AlIr₂O₆ [P2₁/c] | r²SCAN | volume per atom 10 Å³ per atom
Nb2Re [P-3m1], (01-11) surface | r²SCAN | WF 4.5 eV
Sc₂NCl₂ [P-3m1] | r2SCAN+rVV10 | barrier height for layer gliding 0.95 meV Å⁻² | interlayer sliding barrier (at the harder gap if there are two) 0.95 meV Å⁻²
Ni₃Pt₇B [Amm2] | r²SCAN | volume per atom 13 Å³ per atom
Sr₃Mg₄ON₄(10-1) surface [C2/m] | r²SCAN | surface energy γ 0.7 J m⁻²
NiSnF₈ [C2/m] | r2SCAN+rVV10 | formation energy from the elements -2.1 eV per atom
BaFeO₂F [P3₁21] | HSE | volume per atom 13 Å³ per atom
Lu₂SnS₄(111) surface [Fd-3m] | r²SCAN | ΔE_ads of undissociated H₂ at the r²SCAN level -0.24 eV
Nb₁₁Mo₆ReO₄₈ [P1] | HSE | formation energy from the elements -2.4 eV per atom
Sc₂SnO [P3₁21] | r²SCAN | shear elastic modulus 39 GPa | elastic modulus 101 GPa
Pb2PtSn3O12 [P2/c] | r2SCAN+rVV10 | density 8.78 g cm⁻³ | energy above the lowest-energy combination of other phases 45 meV per atom | cohesive energy Ec 4.57 eV per atom
CdSnO₃ [R3c] | HSE | volume per atom 12 Å³ per atom
In₈As₇PS₃₂ [P-4] | r2SCAN+rVV10 | bulk modulus B0 24 GPa
Lu₃Ru₂Ge₃ [Cmcm] | r²SCAN | bulk modulus B0 120 GPa
RaNb₂O₆ [Fd-3m] | HSE | calculated band gap Eg 4.6 eV
Na3Li2Cu5O6F2 [P21/m] | r²SCAN (remark: the magnetic order is undecided) | magnetic moment per atom 0.0 μ_B/atom
NiTeO₃ [P6₃22] | r2SCAN+U | density 5.12 g cm⁻³ | energy above the lowest-energy combination of other phases 18 meV per atom
Rb₃BiO [Cm] | r2SCAN+rVV10 | volume per atom 35 Å³ per atom
Si₆Se [Cmcm] | r2SCAN+rVV10 | volume per atom 21 Å³ per atom
TaVBC [Cmcm] | GGA-PBEsol | volume per atom 10 Å³ per atom
NaTaWSi4As2P6 [Pmma] | r²SCAN | formation energy from the elements -0.4 eV per atom
SnI4 [Pa-3] | HSE06+D3 | magnetic moment per atom 0.0 μ_B/atom
BeZnSi₂As₄ [I-4] | HSE | calculated band gap Eg 1.8 eV
Cs₂Ba₄Ag₂Au₂₁ [C2/m] | r2SCAN+rVV10 | equilibrium morphology flatness 4.47 | percentage area of the main crystallographic form in the equilibrium habit 69 % | surface energy weighted by Wulff facet area fractions 0.37 J m⁻² | nanoparticle formation energy (size 5 nm) -0.285 eV per atom
FeN [F-43m] | r²SCAN | formation energy from the elements -0.2 eV per atom
Cs₁₆Ag₇Bi₈InBr₄₈ [R-3] | HSE | calculated band gap Eg 1.9 eV
Li₃Mn₃O₈ [Pmna], neutral V_O, O-rich regime | r²SCAN | E_f 0.4 eV
BaAl₃(110) surface [Cmcm] | r²SCAN | WF 2.7 eV
ScIn7O12 [C2/c] | HSE | calculated band gap Eg 3.0 eV
Hg₂SnSe₄ [I-4] | r2SCAN+rVV10 | density 7.04 g cm⁻³ | energy above the lowest-energy combination of other phases 12 meV per atom | cohesive energy Ec 2.55 eV per atom [measured: density = 7.03 g/cm³ (thiogallate (defect chalcopyrite), directly measured density)]
CuZn₂Ta₂N₅(100) surface [Cmc2₁] | r²SCAN | surface energy γ 1.1 J m⁻²
LaPtThN₃ [Imm2] | r²SCAN | formation energy from the elements -1.3 eV per atom